formula, space group, case, functional, result
gamma-O7Si2Y2(010), -, 16.2 Å thick, rev-vdW-DF2, conduction band minimum below the vacuum level 2.58 eV
ordered Ge0.75Si0.25, "Cm, No. 8", "neutral germanium monovacancy (V(Ge)) (site 9 of 9), 36 atoms/cell", DFT-PBEsol, calculated energy separation between the highest filled and lowest empty states 0.000 eV
GaIn2N5Sc2, "Cm, No. 8", "substitutional sulfur on the nitrogen site (S(N)) (site 4 of 5), 1/15 substitution", DFT-PBEsol, substitutional energy 1.39 eV
In3Al3P4As2, Cm, -, PBE0@PBE, calculated largest spacing between adjacent energy levels near the Fermi level 2.981 eV; calculated energy separation between the highest filled and lowest empty states 2.981 eV
FeLaPtSi2, "I-4m2, No. 119", -, DFT-PBEsol, D(E) averaged from about 0.2 eV below to about 0.2 eV above E_F 0.575 states/eV per atom
Se2Zr, -, two-dimensional (2D) nanosheet, DFT-PBE, conduction band minimum below the vacuum level 5.12 eV
ordered SnS1.4Se0.6, "P3m1, No. 156", "substitutional arsenic on the sulfur site (As(S)) (site 6 of 7), x_As = 14.3%", PBE+D3(BJ), cell parameter a 3.706 Å; unit-cell edge length c 29.82 Å; mean distance between the dopant and its 3 nearest neighbours 2.818 Å; relative change in volume per atom 0.941 %
GaInAsSb, R3m, "(11-20) surface, 8.8 Å film", DFT-PBE, ⟨d_NN⟩ 2.606 Å; extent of the slab's atomic coordinates along the surface normal 7.756 Å; minimum atomic pair distance r_min 2.506 Å